Calculated properties

Formula  Functional  Energy per unit interface area [J/m2]
Ir2Si on Ge(110)  r²SCAN  1.25
Ti5Ge3/CdSe(10-10) interface  r²SCAN  0.254
Pt/CdSe(10-10) interface  r²SCAN  0.810
PtGe2/AlGaAs2(110) interface  r²SCAN  0.707
ZrGe2/InGaAs2(110) interface  r²SCAN  0.625
Ag/BAs(110) interface  r²SCAN  1.44
Sn/InP(110) interface  r²SCAN  0.441
Pd2Si/AlAs(110) interface  r²SCAN  1.04
WSi2/Ga2AsSb(110) interface  r²SCAN  1.76
Ca5Si3/Si(111) interface  r²SCAN  0.456
Lu/Ge(001) interface  r²SCAN  -3.52
GdSi/Si(001) interface  r²SCAN  0.805
ZrGe2/In2AsP(110) interface  r²SCAN  0.574
Y3Si5/SiGe(110) interface  r²SCAN  0.521
Ta2Si/Si(001) interface  r²SCAN  1.51
SrGe/Si(110) interface  r²SCAN  0.636
PtGe/SiGe(001) interface  r²SCAN  0.608
Re/CdZnTe2(001) interface  r²SCAN  1.73
Y on InP(001)  r²SCAN  -4.04
Tb/In2AsP(001) interface  r²SCAN  -3.70
Tl/GaP(001) interface  r²SCAN  1.18
PtSi/Ga2AsSb(001) interface  r²SCAN  0.533
Er/BAs(001) interface  r²SCAN  -1.57
Sc on SiGe(001)  r²SCAN  -2.59
Er/SiGe(001) interface  r²SCAN  -3.00
Pt2Ge on Si(001)  r²SCAN  -0.794
Ti3SiC2/BP(110) interface  r²SCAN  -0.0646
Hf/CdSe(000-1) interface  r²SCAN  -0.727
Os/Si(001) interface  r²SCAN  0.867
Bi on BeTe(110)  r²SCAN  0.641
Gd/InGaAs2(001) interface  r²SCAN  -3.56
Ru2Si/InGaAs2(110) interface  r²SCAN  1.04